reaction Cu(Me-amd)* → Cu* + Me-amd* on Cu(111), Me-amd: N,N'-dimethylacetamidinate; r2SCAN+rVV10//rev-vdW-DF2 (remark: this method puts whole depositions too far uphill); ΔE of reaction with adsorbates at infinite separation 0.14 eV
Pb2ZrTiO6 (R3m), interstitial Si; DFT-r2SCAN (remark: this charge state isn't settled); minimum Si–O interatomic distance in charge state +4 1.69 angstrom; minimum Si–O interatomic distance in charge state +2 1.64 angstrom; minimum Si–O interatomic distance in charge state 0 1.67 angstrom
Hacac* on Rh(211), Hacac: acetylacetone (enol); detailed balance with unit sticking on optB88-vdW//rev-vdW-DF2 (remark: the same calculation in rev-vdW-DF2 missed its lab check on binding energies); log10(kd/s⁻¹) for desorption at 200 °C -2.6; log10(kd/s⁻¹) for desorption at 300 °C 1.1; log10(kd/s⁻¹) for desorption at 400 °C 3.6
amorphous Si3N4 with 4.3 NH2 and 4.3 NH per nm², reaction [C2H3O2]* + Ru(acac)3 → acac* + [C2H3O2]Ru(acac)2 (Ru(acac)3 = tris(acetylacetonato)ruthenium) at a full inhibitor layer of acetic acid (bound by AcOH + NH2* → C2H3O2* + NH3; 4.3 per nm²), 1.16 nm² cell; HSE06-D3(BJ)//r2SCAN+rVV10 (remark: not checked against measurements; crowded by its periodic images; from a constrained structure, not a true saddle; its edge-sharing tetrahedra may be unusually reactive; one patch of a glass that a learned potential made; the slab has a lower form); activation energy from the adsorbed state 4.54 eV
Y:Hf₀.₅Zr₀.₅O₂ in the antipolar Pbca phase, 6.25 cation% Y, with compensating V_O on 1.56% of O sites, in-plane cell vectors of the polar phase's (001) plane scaled by +3% biaxial strain, own orientation of lowest energy, one special quasi-random Hf₁₅Zr₁₅Y₂O₆₃ cell; DFT-PBEsol (remark: not checked against measurements); shortest axis of the pseudocubic unit cell 4.904 angstrom; intermediate edge length of the pseudocubic cell 5.201 angstrom; longest pseudocubic lattice parameter 5.411 angstrom
gas-phase dissociative ionization e⁻ + 1,4-C6H4(NH2)2 → C6H6N (SMILES Nc1cc[c]cc1) + NH2⁺ + 2 e⁻, parent molecule: 1,4-diaminobenzene; B2GP-PLYP-D3(BJ)//ωB97X-D3(BJ) (remark: this method's mean absolute error is over its lab check's limit); thermochemical threshold at 0 K 15.48 eV
amorphous Al2O3 on amorphous InGaZnO4, In atom (bonded to 5 O at 2.16 to 2.38 Å and 1 N at 2.21 Å; bonded to the added N; 1.0 Å into the amorphous InGaZnO4 from the interface) at an O vacancy with added NH (charge 0; 1.2 Å into the amorphous InGaZnO4 from the interface) in a stack; PBEsol ΔSCF on HSE06 geometries (remark: atoms' shifts narrowly missed their lab check; one small model of the interface); indium 3d binding energy minus its average over the interior of the amorphous InGaZnO₄ lacking the defect -0.20 eV; initial-state (IS) core-level shift ΔEIS of In 3d, with the mean binding energy inside the defect-free amorphous InGaZnO₄ taken as zero -0.28 eV; final-state relaxation component of the indium 3d photoemission shift from the average line inside the amorphous InGaZnO₄ before the defect is introduced 0.08 eV
a proton bound to N at the 180° domain wall on (21-30) in wurtzite GaN, an IDB* with a kink every 2½ cells, whose step moves those kinks, charge +1, one defect per 87 Å² of wall; r2SCAN+rVV10; shortest H bond length at the most stable site at the domain wall 1.02 angstrom; Bader partial charge of the hydrogen atom at its most favorable site at the domain wall 0.30 e; shortest bond distance around H in the more stable domain 1.01 angstrom; q_Bader(H) in the preferred domain 0.25 e
clean Ru(0001), reaction Hf(NMe2)4 → Hf(NMe2)3* + NMe2* (Hf(NMe2)4 = tetrakis(dimethylamido)hafnium) at a full inhibitor layer of butanal (bound by butanal → C4H7O* + ½ H2; 3.8 per nm²), surface cell area 1.57 nm²; r2SCAN+rVV10 (remark: the inhibitors move aside, over an unknown barrier); Hf–N distance between the reacting atoms in the transition state 2.95 angstrom; N–Ru distance between the reacting atoms in the transition state 2.21 angstrom
germanium-doped ZrO₂ in the polar Pca2_1 phase, Ge on 6.25% of cation sites, in-plane cell vectors of the polar phase's (111) plane scaled by +2% biaxial strain, own orientation of lowest energy, one special quasi-random Zr₃₀Ge₂O₆₄ cell; DFT (LDA) (remark: not checked against measurements; the polar phase is strongly distorted; the best-oriented polar phase is strongly distorted); relative energy (polar Pca2_1 film = 0) 0.0 meV per formula unit
c-silicon, substitutional Sb atom complexed with an interstitial H atom, charge 0, C3v symmetry, local vibrational mode: the highest of 2, mainly a stretch of Si-H; DFT-r2SCAN (remark: the neighbours' giving way would lower it by roughly 2%); anharmonic fundamental frequency in the independent-mode approximation 1634 cm^-1; anharmonic v = 0 → 2 transition wavenumber 3171 cm^-1; anharmonic fundamental frequency with H replaced by D 1190 cm^-1; anharmonicity-corrected H/D isotopic wavenumber ratio 1.374; percentage change in wavenumber from harmonic to anharmonic -5.7 %
amorphous InGaZnO_x (In/Ga/Zn molar ratio 1/1/4), In atom (neighbours O at 2.11, 2.14, 2.20 and 2.28 Å; H at 1.80 Å; nearest metal Zn at 3.19 Å; 1.76 Å from the defect) at an O vacancy holding one H (charge +1; as H on metal; the missing O was bonded to 1 In, 1 Ga and 1 Zn; nearest metals In at 1.8 Å, Zn at 2.5 Å, Ga at 2.6 Å, In at 3.2 Å and Zn at 3.4 Å); LAK ΔSCF on r2SCAN geometries (remark: not checked against measurements; a learned potential made the glass; without the cell's charged background, about 0.2 eV higher per unit of positive charge); In 3d core-level binding energy shift relative to the In average in the defect-free film 0.19 eV
amorphous oxide of Ga and Zn in the atomic ratio 1:5, O atom (neighbours Zn at 1.94 Å (which has 4 O), Ga at 1.94 Å (5 O), Zn at 1.95 Å (3 O), Zn at 2.04 Å (5 O); 4.56 Å from the defect) at an O vacancy holding one H (charge 0; as H on metal; the missing O was bonded to 1 Ga and 2 Zn; nearest metals Ga at 1.6 Å, Zn at 2.1 Å, Zn at 2.9 Å, Zn at 3.1 Å and Zn at 3.5 Å); HSE06 on r2SCAN geometries (remark: a learned potential made the glass; this form is never the stable one in HSE06); atomic s spin population ρs in the PAW sphere 0.003 electrons; p-orbital spin population in the atom's PAW sphere 0.042 electrons
gaseous SrI, name: strontium monoiodide; binary-encounter-Bethe (BEB) theory on Hartree-Fock orbitals with an ωB97M-V threshold (remark: not checked against measurements); total ionization cross section at an incident electron energy of 50 eV 11.7 Å²; total ionization cross section at an incident electron energy of 70 eV 10.7 Å²; total ionization cross section at an incident electron energy of 100 eV 9.27 Å²; total ionization cross section at an incident electron energy of 200 eV 6.28 Å²; total ionization cross section at an incident electron energy of 500 eV 3.27 Å²; total ionization cross section at an incident electron energy of 1000 eV 1.89 Å²
gaseous GeCl(OH)2, name: chlorodihydroxogermanium; ωB97M-V without VV10//ωB97X-D3(BJ); electric dipole moment 1.76 D
gas-phase reaction TaF5(NMe3) → TaF5 + NMe3; PBE0-D3(BJ) (remark: not checked against measurements); reaction enthalpy for bond cleavage at 298 K 125.4 kJ mol⁻¹; entropy change of the reaction at 298 K and 1 bar 156 J/(mol K)
Ti(CH₃)Cl₃(ads) on Si-terminated TiSi₂(111), C54 phase; optB88-vdW//rev-vdW-DF2 (remark: the same calculation in rev-vdW-DF2 missed its lab check; some starts fell apart, so it may be short-lived); adsorption energy, with more negative values meaning stronger binding -1.14 eV; E_form using solid Ti and CH₄, HCl and H₂ gases as references -4.31 eV
nitrogen substituting for oxygen in amorphous gallium zinc oxide with Ga:Zn = 5:1, site: O, original coordination: 3 Ga (1.85, 1.85, 1.89 Å), Fermi level: CBM, reference states: ½N₂ and ½O₂; DFT-HSE06 (remark: a learned potential made the glass; not checked against measurements, and a related check on crystals missed; a single hole may be bound too weakly; one site in one model); formation energy in charge state 0 4.75 eV
the reaction NH2NH* → NH2N* + H* on Hf/N-terminated HfN(100); harmonic transition-state theory on optB88-vdW//rev-vdW-DF2 (remark: the same calculation in rev-vdW-DF2 missed its lab check on barriers; the program warned about an electronic state); decadic logarithm of the forward rate coefficient in s⁻¹ at 200 °C -5.3; decadic logarithm of the forward rate coefficient in s⁻¹ at 300 °C -2.2; decadic logarithm of the forward rate coefficient in s⁻¹ at 400 °C 0.0; log10 of the backward rate constant in site⁻¹ s⁻¹ at 300 °C and unit coverages 1.1
orthorhombic antipolar Hf₀.₅Zr₀.₅O₂ (space group No. 61, Pbca) containing aluminum on 3.12% and tantalum on 3.12% of its cation sites, fully relaxed, single Hf₁₅Zr₁₅AlTaO₆₄ SQS; r2SCAN+rVV10 (remark: not checked against measurements); ΔE relative to the polar Pca2_1 phase -10.8 meV per formula unit
cubic diamond (carbon), substitutional Pd atom, q = +1, S = 1/2, n_def = 1 × 10²⁰ cm⁻³, no scattering by free electrons or holes; r2SCAN + T-matrix and Boltzmann transport (remark: this method missed its lab check on dopants that give free carriers; leaves out scattering by the defect's spin or reorientation; rough, as its spin state depends on the k-points); avg. phonon-defect relaxation rate 1/τ_def (f = 4 THz) 220 ns⁻¹; avg. phonon-defect relaxation rate 1/τ_def (f = 6 THz) 440 ns⁻¹; avg. phonon-defect relaxation rate 1/τ_def (f = 8 THz) 58 ns⁻¹; avg. phonon-defect relaxation rate 1/τ_def (f = 12 THz) 100 ns⁻¹; avg. phonon-defect relaxation rate 1/τ_def (f = 16 THz) 150 ns⁻¹; avg. phonon-defect relaxation rate 1/τ_def (f = 24 THz) 120 ns⁻¹
antipolar orthorhombic (Pbca) HfO2 with Bi on 12.5% of the cation sites and compensating vacancies on 3.12% of the O sites, stress-free, one quasi-random Hf28Bi4O62 cell; DFT-r2SCAN (remark: not checked against measurements); ΔE relative to the polar Pca2_1 phase 4.6 meV per formula unit
F on O's site in amorphous In-Ga-Zn oxide (In:Ga:Zn = 3:1:2), charge -1, as a fluoride ion, with two electrons trapped near it, with F bonded to Zn at 2.03 Å, Ga at 2.29 Å, In at 2.29 Å, In at 2.33 Å; DFT-r2SCAN (remark: a learned potential made the glass; in a larger cell the conduction band may take its electrons); highest defect-mode frequency in the harmonic, fixed-host approximation 338 cm^-1; Bader partial charge on that fluorine -0.81 e
gas-phase dissociative electron attachment e⁻ + Fe(CO)4(SMe2) → Fe(CO)3(SMe2)⁻ + CO; PBE0-D3(BJ)//ωB97X-D3(BJ) (remark: not checked against measurements; the double hybrid and the other functionals disagree); thermochemical threshold at 0 K 0.10 eV
4H-SiC(0001) slab with the remaining surface sites capped by H atoms, reaction CH3* + H* → CH4(g) (recombinative desorption) at two neighbouring top atoms (Si-CH3 and Si-H), cell area 0.98 nm²; transition-state theory on RPBE//r2SCAN+rVV10 (remark: r2SCAN+rVV10 missed its lab check on barriers; a spin crossing wasn't calculated); log_10 of the elementary rate constant k in s⁻¹ for passage over the barrier at T = 1100 °C 2.1; log_10 of the elementary rate constant k in s⁻¹ for passage over the barrier at T = 1350 °C 3.9; log_10 of the elementary rate constant k in s⁻¹ for passage over the barrier at T = 1600 °C 5.2
monoclinic hafnium oxide, interstitial Mo atom, net magnetization 1 μB (q = -1), 0 μB (q = -2); HISS (remark: the host also self-traps holes; such values missed their lab check); vertical PL energy, valence band hole captured by the defect at q = -2 5.15 eV
missing oxygen atom in amorphous Ga-Zn oxide with an Ga-to-Zn atomic ratio of 1:1, 32 sampled electron trap sites, EF at the CBM; DD-PBE0 (remark: a learned potential made the glass; not checked against measurements); fraction of sites with thermodynamically stable charge state 0 97 %; fraction of sites with thermodynamically stable charge state +2 3 %
reaction AlH(hfac)* → AlH* + hfac* on Al-terminated θ-CuAl2(001), hfac: hexafluoroacetylacetonate; rev-vdW-DF2 (remark: the barrier may be too low, as DFT didn't follow the whole path; DFT didn't follow the whole path); d(Al–O) at the transition state for the bond being cleaved 2.66 angstrom; ν_imag of the transition state (magnitude, slab frozen) 27 cm^-1; total net Bader charge of the adsorbed species in the TS geometry -1.94 e; change in forward activation energy on including zero-point energy -0.07 eV
monoclinic (P21/c) ZrO2 with Ge on 6.25% of the cation sites, stress-free, one quasi-random Zr30Ge2O64 cell; DFT (LDA); average low-frequency dielectric constant at constant strain 19.4; smallest principal static relative permittivity, strain-clamped 16.2; intermediate principal value of the clamped static dielectric tensor 19.9; highest principal static relative permittivity at constant strain 21.9
orthorhombic In2 La1 Rh1 (Cmcm), r²SCAN geometry, a < c < b setting; r2SCAN+SOC; G/A (ballistic) across (001) 0.391 ×10¹⁵ S/m²; G/A (ballistic) across (100) 0.341 ×10¹⁵ S/m²; G/A (ballistic) across (010) 0.341 ×10¹⁵ S/m²; G/A (ballistic) across (110) 0.353 ×10¹⁵ S/m²; G/A (ballistic) across (101) 0.360 ×10¹⁵ S/m²; G/A (ballistic) across (011) 0.391 ×10¹⁵ S/m²
bare α-Al2O3(0001), reaction H2S → SH* + H* (dissociative adsorption), 1.37 nm² cell; rev-vdW-DF2//r2SCAN+rVV10 (remark: not checked against measurements); E_ads before reaction (negative = bound) -0.92 eV; energy of reaction, from isolated reactants to product -1.29 eV; reaction energy ΔE, separated reactants → product, at the most favorable site found -1.48 eV
Be-alloyed rock-salt MgO containing 4 Be in place of Mg per 16 formula units, 1 SQS cell, (111) film, biax. strain -2%, sp. gr. P1, apc ≤ bpc ≤ cpc; r2SCAN+rVV10 (remark: not checked against measurements; for one orientation of the dopants; includes local shifts around the defects); site-averaged Mg polar displacement δa 0.030 angstrom; site-averaged Mg polar displacement δb 0.041 angstrom; average polar displacement of Mg along c 0.017 angstrom; formal-charge ionic polarization 37.3 μC/cm2